wurtzite GaN with Li on 8.33% of the cation sites and Zr on 16.7% of the cation sites, stress-free, one quasi-random Ga36Zr8Li4N48 cell, uniform polarization reversal through the layered hexagonal structure | r2SCAN+rVV10 | mean distance moved by the anions relative to the cations 1.205 Å | Z* of an anion averaged over its travel -3.01 e
polar o-HfO2 with 6.25% of the cations replaced by Gd and 1.56% of the O sites left vacant as compensation, ε = +1% (biaxial), (001) film, Hf30Gd2O63 SQS supercell, uniform P reversal along the tetragonal-mediated path | r2SCAN+rVV10 (remark: the tetragonal structure is no minimum here, so the path may pass by others) | mean distance moved by the anions relative to the cations 0.520 Å | Z* of an anion averaged over its travel -1.90 e
wz-GaN with a cation-site In concentration of 8.33%, (0001)-oriented film at 0% epitaxial strain, biaxial, one Ga44In4N48 special quasirandom structure, uniform switching through the hexagonal layered (h-BN-type) phase | r2SCAN+rVV10 | mean distance moved by the anions relative to the cations 1.283 Å | Z* of an anion averaged over its travel -2.97 e